Computed values

dissociation of adsorbed Ni(CH2CHCH2)2 into adsorbed Ni(CH2CHCH2) and CH2CHCH2 on the Al-terminated NiAl(100) surface by rev-vdW-DF2 (remark: this method missed its lab check; the top lies below the separated reactants or products) → transition-state energy relative to the adsorbed reactant -0.02 eV, transition-state energy relative to the gas-phase reactant -3.72 eV
Ru (P63/mmc), Ti-P pair (Ti on Ru's site and P on Ru's site), 96-site supercell by r2SCAN meta-GGA (remark: this method missed its lab check on indium's pairs in Cu and Ag; the interaction reaches far, so further shells and periodic images may matter) → binding energy (most stable structure identified, positive for attraction and negative for repulsion) 0.224 eV
Ca-doped rocksalt ZnO with 16.7% of the cation sites substituted, stress-free, one quasi-random Zn40Ca8O48 cell by r2SCAN+rVV10 → V/N_cation 20.51 Å³
β-ZrF4 (100) surface, ligand transfer F* + AlCl(CH3)2 → Cl* + AlF(CH3)2, which hands Cl to a top Zr atom (originally bonded to 6 F), 1.54 nm² cell by HSE06-D3(BJ)//r2SCAN+rVV10 (remark: r2SCAN+rVV10 missed its lab check on barriers; a higher saddle may lie on the way; a lower path may exist; a more strongly bound state lies off this path) → effective barrier including desorption, defined as the largest rise from any state to a later state 1.73 eV
splitting of surface-bound HfNCl into surface-bound HfCl and one nitrogen adatom on the hafnium/nitrogen-terminated (100) face of HfN by rev-vdW-DF2 (remark: this method puts whole depositions too far uphill) → reaction energy for separately adsorbed reactants and products 2.89 eV
diamond cubic Si (Fd-3m), Pt on Si's site next to S on Si's site, charge -1, spin 1/2, about Cs symmetry, nucleus: Si with 3 Si at 2.34 to 2.52 Å, 1 S at 2.66 Å and 1 Pt at 2.79 Å, 2.79 Å from the atom with the most spin by HSE06 hybrid DFT (remark: this charge is never the stable one; the isotropic part lacks core polarization) → ²⁹Si isotropic hyperfine coupling constant 17.6 MHz, anisotropic part b of the silicon-29 hyperfine interaction (where A∥ = a + 2b) 0.51 MHz
diffusion of O along the boundary of a Σ7 (321)[-111] symmetric tilt bicrystal of fcc Au by RPBE (remark: the same calculation in r2SCAN missed its lab check) → oxygen interstitial migration energy in the [-111] direction 0.32 eV, oxygen interstitial migration energy in the [1-45] direction 0.38 eV
intermediate in the gas-phase formation of MoHBr(CO)5 from Mo(CO)5 and HBr via oxidative addition, singlet, with both the old and the new bonds by PBE0-D3(BJ)//ωB97X-D3(BJ) (ωB97X-V for some structures) (remark: not checked against measurements) → enthalpy minus the summed enthalpies of the isolated reactants, all at 298 K -49.8 kJ/mol
ordered GeSe0.25S0.75 (P-1), vanadium-for-Ge substitution, an ordered alloy, on the 2i site with 3 S neighbours at a mean 2.44 Å, in the growth that favours it most, with chemical potentials relative to the elements of -2.26 eV for V and 0 eV for Ge by r2SCAN+rVV10 with HSE06 band edges (remark: not checked against measurements) → defect formation energy ΔHD,q (q = +1, EF = EV) 1.10 eV, defect formation energy ΔHD,q (q = 0, EF = EV) 1.16 eV, defect formation energy with EF halfway between the VBM and CBM 1.16 eV
Hf substituting for Ga near the a-HfO2/a-InGa3Zn2O8 interface, 2.8 Å into the amorphous InGa3Zn2O8 from interface 1, at a site bonded to 4 O by HSE06 hybrid DFT (remark: one site in one model) → total spin magnetisation in charge state +1 0.00 Bohr magnetons, nearest-neighbour distance of the Hf atom (Hf–O), q = +1 1.973 Å, net atomic charge on the Hf atom from IAO population analysis, charge state +1 1.57 e
α-cristobalite SiO2(101) surface with 4.9 single silanol groups/nm², reaction O-AlMe2* + tBuOH → O-AlMe(OtBu)* + CH4 (co-reactant's ligand exchange; following O-H* + AlMe3 → O-AlMe2* + CH4; the grafted Al is bonded to one O and one OH of the surface), 1.63 nm² cell by transition-state theory on rev-vdW-DF2//r2SCAN+rVV10 (remark: r2SCAN+rVV10 missed its lab check on barriers) → log_10 k(100 °C) for barrier crossing by the adsorbed reactant (k in s⁻¹) 3.9, log_10 k(200 °C) for barrier crossing by the adsorbed reactant (k in s⁻¹) 5.8, log_10 k(300 °C) for barrier crossing by the adsorbed reactant (k in s⁻¹) 7.0, log_10 k(400 °C) for barrier crossing by the adsorbed reactant (k in s⁻¹) 7.8
amorphous phase of In-Ga-Zn-O with 1:1:2 cation stoichiometry, O atom (neighbours Ga at 1.94 Å (which has 4 O), Zn at 2.00 Å (4 O), Zn at 2.02 Å (3 O), Zn at 2.04 Å (4 O); 2.5 Å from the defect) at an O vacancy (charge 0; the missing O was bonded to 2 In and 2 Zn; nearest metals Zn at 1.6 Å, In at 1.9 Å, In at 2.4 Å, Zn at 2.6 Å and Ga at 3.3 Å) by r2SCAN meta-GGA (remark: such values missed their lab check; a learned potential made the glass) → nuclear quadrupole coupling constant C_Q of ¹⁷O 2.43 MHz, quadrupole asymmetry parameter η 0.82
c-Ge (Fd-3m) containing 1.4×10²¹ Cd atoms per cm³ on lattice sites (3.12 at.%), periodic array of neutral dopants, at the undoped r2SCAN lattice, no spin-orbit coupling, conduction band edge taken at L by HSE06 on r2SCAN geometries (remark: not checked against measurements; the band edge that is followed isn't the host's outermost in this method) → theoretical bandgap of the undoped material 0.733 eV
a-Ru72Al18C10, melt-quenched, atoms at rest by LDA + Kubo-Greenwood on PBEsol geometries (remark: the same calculation in r2SCAN missed its lab check on glasses; some light atoms bonded to each other; a learned potential made the glass) → residual resistivity 130 μΩ-cm
gaseous BCl3(NCMe), name: (acetonitrile)trichloroboron by binary-encounter-Bethe (BEB) theory on G0W0 levels//ωB97X-D3(BJ) (remark: not checked against measurements) → E(σ_max) for electron-impact ionization 70 eV
interstitial H near the interface of amorphous HfO2 on monolayer WSe2, 0.4 Å into the monolayer WSe2 from interface 2, bonded to 1 O at charge +1, bonded to 1 Hf at charge -1 by r2SCAN+rVV10 (remark: one site in one model; a metastable level in HSE06; the same calculation in HSE06 missed its lab check) → Et − EV (0/-1, ML WSe2) 0.50 eV
ordered Hf0.5Zr0.5O2 (Pc), N interstitial defect (N_i), net spin 0 μB at charge +3 and 1 μB at charge +2, in a metastable form at charge +2 by HSE06 + one-dimensional multiphonon theory (remark: the carrier changes its orbital on the way; one vibration describes it poorly; from an extrapolated curve; near or past the s-wave limit, so it only shows fast capture; such values missed their lab check badly, and real capture can be far faster) → electron-capture cross section of the +3 charge state at 300 K, direct multiphonon process 8.2e-13 cm², electron-capture cross section of the +3 charge state at 150 K, direct multiphonon process 1.1e-12 cm², electron-capture cross section of the +3 charge state at 450 K, direct multiphonon process 7e-13 cm², electron capture coefficient Cn at 300 K by direct multiphonon capture, initial charge state +3 7.1e-06 cm³/s, activation energy of the electron capture cross-section near 300 K, charge state +3 -0.01 eV
ordered Mg0.5Zn0.5Se (P-4m2), As interstitial defect (As_i), an ordered alloy by HSE06 hybrid DFT → nearest-neighbour distance dNN of As (neighbour: Zn), charge +1 2.36 Å, nearest-neighbour distance dNN of As (neighbour: Zn), charge 0 2.36 Å, nearest-neighbour distance dNN of As (neighbour: Zn), charge -1 2.33 Å
HF2⁻ attack, with NH4⁺ present, on the B-O bond of the BSG cluster BF2-OSi(OH)3 in water, 3 further explicit waters, etchant at 1 mol/L, its parts already together, associative path by ωB97M-V/SMD//B3LYP-D4 (remark: this method missed its lab check; no saddle was found, so a constrained structure stands in for it) → Eel(TS1) − Eel(separated reactants) for B–F bond formation with H transfer -49.0 kJ/mol, electronic energy of the boron–oxygen bond cleavage transition state (TS3) referenced to the infinitely separated reactants -6.3 kJ/mol
a shorted capacitor of wurtzite Al0.67Sc0.33N (0001) between Ti-ended TiN(111) electrodes, 8 cation planes thick, ordered alloy with zigzag chains of the rarer cation, rock-salt TiN strained to fit the film, single domain, with In in place of all the outermost cations at its top interface, polarized away from the top interface by LDA on r2SCAN+rVV10 geometries (remark: not checked against measurements; the electrode is strained by up to 5.6%; an interface reacted) → electric field across the film thickness (negative when opposing the polarisation) -1.3 MV/cm
elementary step Si3H8* → SiH3SiH2SiH2* + H* on tetragonal MoSi2(112) (Si termination) with C6H6 pre-adsorbed at 1.8 per nm², 1.65 nm² cell by RPBE//rev-vdW-DF2 (remark: any barrier to entering the layer is left out) → transition-state energy relative to the gas-phase reactant 1.07 eV
monoclinic ZrO2, Al–La complex (Al_Zr–La_Zr), charge -1, spin 1/2, about C1 symmetry, nucleus: Zr with 7 O at 2.02 to 2.34 Å, 3.62 Å from the atom with the most spin by PBEsol on HSE06 geometries (remark: this charge is never the stable one; the isotropic part lacks core polarization) → anisotropic component (A∥ − A_iso)/2 of the ⁹¹Zr hyperfine tensor -0.94 MHz
sodium interstitial in amorphous Ru46W28N26, relaxed from the largest voids, mean over sites by PBEsol on r2SCAN geometries (remark: the same calculation in r2SCAN missed its lab check; a learned potential made the glass; the glass settled further at some sites; other atoms move most in some hops; single hops understate the barrier to diffusion) → lowest hopping barrier (single jump) 1.48 eV, E_sol at the saddle point of the easiest hop, referenced to bulk Na 2.17 eV
a-GeS2, reaction S-S + CH3OH → S-OCH3 + H-S of one molecule with one S-S bond, at one 2.06 Å bond picked as typical, with the attacked S bonded to 1 S and 1 Ge, and the leaving S to 2 S at an angle of 107° to the bond, in the product by r2SCAN+rVV10 (remark: a learned potential made the glass) → Bader atomic charge Q of the attacked sulfur centre 0.22 e, leaving S Bader charge 0.00 e, QTAIM charge of the molecule's O atom -1.08 e, q_Bader(transferred H) 0.04 e